Calculated properties

formula & space group & case & method & remark & result \\
\hline
gaseous Mg(NH2) & - & name: amidomagnesium & binary-encounter-Bethe (BEB) theory on Hartree-Fock orbitals with an ωB97M-V threshold & not checked against measurements & Maxwellian-averaged ionization rate coefficient at an electron temperature of 2 eV 1.1e-15 m³/s; Maxwellian-averaged ionization rate coefficient at an electron temperature of 3 eV 4.9e-15 m³/s; Maxwellian-averaged ionization rate coefficient at an electron temperature of 5 eV 1.9e-14 m³/s; Maxwellian-averaged ionization rate coefficient at an electron temperature of 10 eV 6.7e-14 m³/s \\
Ge segregant at the coincidence interface between Cu(111) and β-Si$_3$N$_4$(0001) & - & one solute per 0.50 nm² of interface, lattice-matched at 9:1 surface cells with a 0° twist, mismatch strain of -0.3% and -0.3% taken up by Si$_3$N$_4$ & RPBE & the same calculation in r2SCAN missed its lab check; an idealized interface, with no sites tried inside the Si3N4; the conductor would break within itself first; the fracture surfaces are metastable & ΔW$_{sep}$ per solute atom (Rice-Wang), solute on the Cu fracture surface, negative for embrittlement -0.41 eV \\
H$_3$PO$_4$-induced Ga–O cleavage of Ga(OH)$_2$(H$_2$O)–OSn(OH)$_3$ in the aqueous phase (cluster representing an oxide of In, Ga, Zn or Sn, such as IGZO or ITO) & - & explicit solvation by 3 further H2O, 1 mol dm⁻³ etchant, mechanism in which the metal first coordinates the new ligand & ωB97M-V/C-PCM//B3LYP-D4 & this method missed its lab check; includes the metal's uptake of water; the metal may hold too few waters; forms with a further bridge, which can be much lower, were left out & ΔG(separated reactants → reactant complex) at 25 °C -62.0 kJ/mol; free energy of TS1 (Ga–O formation with H transfer) relative to the isolated reactants at 25 °C -67.3 kJ/mol; G$_{rel}$ of the intermediate after coordination of a new non-water ligand to the metal and before bond cleavage (25 °C, reference: separated reactants) -87.6 kJ/mol; ΔG$_{PC}$ relative to isolated reactants (T = 25 °C) -59.0 kJ/mol \\
hydroxylated m-ZrO$_2$($\bar{1}$11), bridging OH coverage 4.5 nm⁻² & - & reaction O-H* + Ru(tmm)(CO)3 → O-Ru(CO)3(tmm·H)* (Ru(tmm)(CO)3 = tricarbonyl(trimethylenemethane)ruthenium), supercell area of 1.33 nm² & optB88-vdW//r2SCAN+rVV10 & not checked against measurements & reaction energy from the separated reactants to the adsorbed products -0.65 eV \\
the reaction Al(CH3CH(CH2)CH3)3* → Al(CH3CH(CH2)CH3)2* + CH3CH(CH2)CH3* on Al/Sc-terminated Al3Sc(111) & - & - & RPBE//rev-vdW-DF2 & - & transition-state energy referenced to the vapor-phase reactant 0.68 eV \\
NiSi(111) slab with one Ga atom substituted at the Si site 0.3 Å below its Ni/Si-terminated surface & - & lattice parameters b < a < c & rev-vdW-DF2 & - & vertical offset of Ga above the highest atoms of the clean substrate -0.13 angstrom; Ga displacement from the ideal lattice site 0.16 angstrom; Ga–Ni nearest-neighbour distance 2.36 angstrom; Ga–Si nearest-neighbour distance 2.59 angstrom; Ga Bader charge 0.31 e; maximum atomic displacement d$_{max}$ in the host 0.09 angstrom \\
second transition state in the aqueous oxidation of the Si-Si bond of Si(OH)3-SiH3 (a cluster model of silicon) by HO2⁻ & - & 1 further explicit water, etchant at 1 mol/L, multistep oxidation; at this point: Si-O forms, Si-Si breaks, O-O breaks and H transfer & B3LYP-D4/C-PCM & - & Si-Si bond distance (bond to the leaving group) 2.481 angstrom; magnitude of the imaginary frequency ν‡ 472 cm⁻¹ \\
one Pt atom on free-standing pristine monolayer 1H-MoS2, at 4% biaxial tension & - & where it lands, in a periodic sheet of 81 atoms & r2SCAN+rVV10 & - & energy of the highest occupied state referenced to the atom-side vacuum level -5.68 eV; lowest unoccupied molecular orbital (LUMO) energy with respect to the vacuum on the atom's side of the sheet -4.86 eV \\
lanthanum disilicide & I4$_1$/amd, tetragonal & vacancy-mediated La self-diffusion jump, d = 4.07 Å, Δ(x, y, z) = (0, -0.5, 0.25) in fractional coordinates & r2SCAN + a wind-force scattering model & this method missed its lab check; its sign is often wrong in transition metals & wind effective valence times resistivity, K, with the current parallel to the atomic jump (negative sign for a wind force along the electron flow) -122 uOhm cm; wind-force parameter K = Z*$_w$ ρ for c-axis current (negative when the electron wind pushes the atom along the electron flow) -71 uOhm cm; electron wind force coefficient K, ρZ*_wind, for I ⊥ c axis (negative if the atom is driven along the electron flow) -250 uOhm cm \\
BH$_3$/Ge(100)-p(2×2), clean surface with buckled dimers & - & molecular adsorbate, areal density 0.78 nm⁻² & r2SCAN+rVV10 & this method missed its lab check; counts from the monomer, though the vapour can be largely dimers & E$_{ad}$ (negative values indicate attraction to the surface) -1.49 eV \\
amorphous InGaZnO4 (cooled at 270 K/ps) & - & O atom (bonded to 1 Ga and 2 Zn at 1.85 to 1.97 Å), defect-free, quenched sample 1 & r2SCAN with semicore states & such values missed their lab check; a learned potential made the glass; the sign means little, as η is near 1 & nuclear quadrupole coupling constant C_Q of ¹⁷O 5.31 MHz \\
Ge–Si bond cleavage in Ge(SiH$_3$)(OH)$_2$-SiH$_3$ (a cluster model of SiGe) by HF$_2$⁻ in aqueous solution & - & 1 further explicit water, etchant at 1 mol/L, associative path & DLPNO-CCSD(T)/CBS//B3LYP-D4 plus ωB97M-V/SMD solvation & this method missed its lab check; the change with temperature is unreliable; rough, as its top isn't a saddle; with so few waters the separated reactants lie too high, so the etchant seems too reactive; ωB97M-V's barriers for Ge and SiGe are far above those from measured etch rates & decadic logarithm of the Eyring–Polanyi rate per bond in s⁻¹ at 80 °C with etchant at 1 mol dm⁻³ -9.2 \\
3-layer stack of H-MoTe2 in AbA BcB AbA stacking & - & notation starts at the bottom, capitals mark anions, charge added by symmetric dual gating, carriers thermalized at 300 K, structure kept fixed & rev-vdW-DF2 with spin-orbit coupling & not checked against measurements; rough if the carriers fill a light pocket & Fermi level position with respect to the VBM for 3×10¹³ holes/cm² -8 meV; Fermi level position with respect to the VBM for 1×10¹³ holes/cm² 15 meV; Fermi level position with respect to the VBM for 0.3×10¹³ holes/cm² 41 meV; Fermi-level offset E$_F$ − E$_c$ at an n-type sheet carrier concentration of 0.3×10¹³ cm⁻² -66 meV; Fermi-level offset E$_F$ − E$_c$ at an n-type sheet carrier concentration of 1×10¹³ cm⁻² -33 meV; Fermi-level offset E$_F$ − E$_c$ at an n-type sheet carrier concentration of 3×10¹³ cm⁻² 1 meV \\
clean GaN(10$\bar{1}$0) surface under −3.0% in-plane strain & - & neutral O atom on N's site, surface supercell of 1.24 nm² & HSE06-D3(BJ)//r2SCAN+rVV10 & r2SCAN+rVV10 missed its lab check; includes a rearrangement of the surface; the reference has a trapped carrier, so it depends on that one's depth & E(layer 2) − E(layer 6) -0.62 eV \\
reaction of adsorbed WOCl$_4$ with adsorbed H to form adsorbed WOCl$_3$ and adsorbed HCl on the Si-terminated (112) surface of WSi$_2$ in the tetragonal structure & - & - & harmonic transition-state theory on rev-vdW-DF2 & this method missed its lab check on barriers; the saddle is only one stage's, and another may be higher; a lower path, on which other bonds change too, may exist; the barrier may be far too high, as the path may not begin at the reactant's lowest pose; DFT didn't follow the whole path & log10(k$_f$/s⁻¹) at 200 °C, per site at unit coverages -8.0; log10(k$_f$/s⁻¹) at 300 °C, per site at unit coverages -4.3; log10(k$_f$/s⁻¹) at 400 °C, per site at unit coverages -1.7 \\
amorphous In-Ga-Zn oxide (In:Ga:Zn = 3:1:1) & - & O atom (neighbours In at 2.14 Å (which has 6 O), In at 2.19 Å (6 O), In at 2.21 Å (6 O), In at 2.35 Å (5 O); 3.03 Å from the defect) at interstitial H (charge -1; as H on metal; nearest metals In at 1.7 Å, In at 2.1 Å, In at 3.1 Å, In at 3.5 Å and Ga at 4.0 Å) & DFT-r2SCAN & not checked against measurements; a learned potential made the glass; usually not the lowest form at this charge; includes a lasting rearrangement of the glass; without the cell's charged background, about 0.2 eV higher per unit of positive charge; with the core hole its sign may differ & initial-state oxygen 1s core-electron binding energy minus its mean value in the film without defects -0.49 eV; O 1s binding energy shift in the initial-state approximation, relative to the same atom without the defect -0.23 eV \\